Q: What does HISS+SOC give for monoclinic Bi2OS2 in C2/m (remark: doubtful)?
A: The mh* (harmonic average over directions) is 0.760 m_0.

Q: What does rSCAN give for monoclinic AlIn2ScN4 in Pm?
A: The formation energy from the elements is -0.91 eV atom⁻¹.

Q: What does HSEsol give for a neutral O interstitial defect in tetragonal VGe2 in I4/mmm (calculated in a cell of 27 atoms)?
A: The density of states N(E) averaged over approximately EF ± 0.4 eV is 0.361 states/eV per atom.

Task: estimate the DFT-r2SCAN result for orthorhombic La2Se3S in Imm2.
Answer: formation energy from the elements -1.99 eV atom⁻¹

Task: estimate the MS1 result for Hf3MoS4Te2Se2 in Cm.
Answer: density of states N(E) averaged over approximately EF ± 0.4 eV 0.475 states/eV per atom

Q: What does DFT-PBEsol give for orthorhombic SnSi4 in Imm2?
A: The formation energy from the elements is 0.08 eV atom⁻¹.

Task: estimate the PET-OMat-S (machine-learned potential) result for rhombohedral Ni4Sc3Y in R-3m.
Answer: formation energy from the elements -0.46 eV atom⁻¹

Task: estimate the DFT-PBEsol result for a hexagonal Al3PtY3Si2(10-10) slab in P-62m (5.9-Å-thick slab).
Answer: mean nearest-neighbor separation 2.708 angstrom, slab thickness between the outermost nuclei 4.892 angstrom and shortest interatomic distance 2.611 angstrom

Q: What does LC-ωPBE give for a substitutional Bi impurity at the Ge site in wurtz-stannite CdAg2GeS4 (1 of 4 replaced) (remark: doubtful)?
A: The cell spin magnetic moment is 0.250 μB and the maximum spin magnetic moment on a single atom is 0.045 μB.

Task: estimate the SevenNet-l3i5 (machine-learned potential) result for monoclinic Ga2SrBaF10 in C2.
Answer: bulk modulus K 64 GPa

Task: estimate the DFT-r2SCAN result for the (10-10) surface of TaNbW4 in P-3m1 (11.7 Å film).
Answer: mean nearest-neighbor separation 2.650 angstrom, slab thickness between the outermost nuclei 10.08 angstrom and shortest interatomic distance 2.530 angstrom

Q: What does r2SCAN+D3(BJ) give for Ga2SeS in P2/m?
A: The cell parameter a is 6.357 angstrom, the lattice parameter b is 3.680 angstrom, the unit-cell parameter c is 8.167 angstrom, the theoretical density is 4.495 g/cm^3, the mean nearest-neighbor separation is 2.363 angstrom and the angle β between the conventional lattice vectors a and c is 104.4 degrees.

Task: estimate the optB88-vdW result for cubic SnNiCoZr in F-43m.
Answer: density of states N(E) averaged over approximately EF ± 0.4 eV 0.918 states/eV per atom

Q: What does PET-OMat-S (machine-learned potential) give for a neutral In vacancy (site 2 of 6) in In6N5As in P3m1 (36-atom cell, from the pure elements)?
A: The formation energy is -0.48 eV.

Q: What does DFT-r2SCAN give for Al substituting for Cd in CuCd2GaTe4 in I-42m (1 in 8)?
A: The substitution energy is 0.82 eV.

Task: estimate the DFT-r2SCAN result for LaAl2C2 in P-3m1.
Answer: density of states N(E) averaged over approximately EF ± 0.4 eV 0.236 states/eV per atom

Task: estimate the DFT-r2SCAN result for a substitutional Sn impurity at the Ga site in rhombohedral Al2GaSc2N5 in R-3m (1 of 4 replaced).
Answer: cell parameter a 3.036 angstrom, unit-cell parameter c 37.08 angstrom, average distance from the impurity site to the 6 nearest atoms 2.154 angstrom and change in cell volume per atom 1.372 %

Q: What does DFT-HSE06 give for monoclinic Pb3GeSn8S8Te2Se2 in Cm (remark: doubtful: it includes the strain energy of another functional's geometry)?
A: The mixing enthalpy with respect to Cm Pb2Sn4S4TeSe and Cm Ge2Sn4S4TeSe is -2.014 meV/atom.

Q: What does TASK give for an orthorhombic Co2N(100) slab in Pnnm (8.4-Å-thick slab)?
A: The calculated energy gap is 0.00 eV.

Task: estimate the DFT-HSE06 result for the (100) surface of Ti6CoCu in I4/mmm (8.4 Å film).
Answer: calculated energy gap 0.00 eV

Task: estimate the r2SCAN+rVV10 result for a neutral Ga vacancy (site 6 of 6) in Ga6Se5S in P3m1 (36-atom cell) (remark: doubtful).
Answer: cell spin magnetic moment 0.125 μB and maximum spin magnetic moment on a single atom 0.008 μB

Q: What does DFT-PBEsol give for a hexagonal FeTaGe(11-20) slab in P63mc (8.1-Å-thick slab) (remark: doubtful)?
A: The magnetic moment per atom is 0.26 μB per atom.

Task: estimate the DFT-HSE06 result for cubic Ir4WMo3Zr4Hf4 in P-43m.
Answer: density of states N(E) averaged over approximately EF ± 0.4 eV 0.642 states/eV per atom and mixing enthalpy with respect to F-43m HfZrMoIr and F-43m HfZrWIr -0.592 meV/atom

Task: estimate the PBEsol+DMFT result for tetragonal TiAg2MgS4 in I-4.
Answer: highest long-lived on-site d-electron moment in the paramagnetic (PM) phase 0.000 μB and largest unscreened (instantaneous) d-shell local moment 1.474 μB

Task: estimate the WC result for neutral antisite Nb on the Ge sublattice (next to 8 Ge, 2 Nb, 1 Si and 3 Ti) in monoclinic NbTi3Ge5Si3 in P2 (pure-element reservoirs, 36-atom supercell) (remark: doubtful: it includes the strain energy of another functional's geometry).
Answer: formation energy 1.44 eV

Q: What does DFT-PBEsol give for orthorhombic Au2Ni4ZrHf3 in Amm2?
A: The calculated energy gap is 0.00 eV.

Q: What does SOGGA give for a substitutional Cd impurity at the In site (site 2 of 4) in triclinic AlIn4AsSb4 in P1 (1 of 12 replaced) (remark: doubtful)?
A: The substitution energy is 0.43 eV.

Task: estimate the DFT-r2SCAN result for monoclinic Cd2Si2P3As in C2.
Answer: formation energy from the elements -0.27 eV atom⁻¹

Task: estimate the WC result for hexagonal NiPt4La in P6/mmm.
Answer: formation energy from the elements -0.69 eV atom⁻¹

Task: estimate the DFT-r2SCAN result for the (100) surface of Ni7GaAs2 in I4/mmm (5.4 Å film) (remark: doubtful: the cells may differ in a second way, such as a distortion that only some of them made, so their differences needn't come from the stated change).
Answer: density of states N(E) averaged over approximately EF ± 0.2 eV 0.715 states/eV per atom

Task: estimate the r2SCAN+SOC result for a tetragonal Ir2Sc3Mg(110) slab in P4/mmm (8.8-Å-thick slab).
Answer: WF 3.75 eV

Q: What does DFT-HSE06 give for a neutral Co self-interstitial in monoclinic CoCaF5 in C2/c (pure-element reservoirs, 28-atom supercell) (remark: not the ground state; doubtful: it includes the strain energy of another functional's geometry)?
A: The formation energy is -2.50 eV.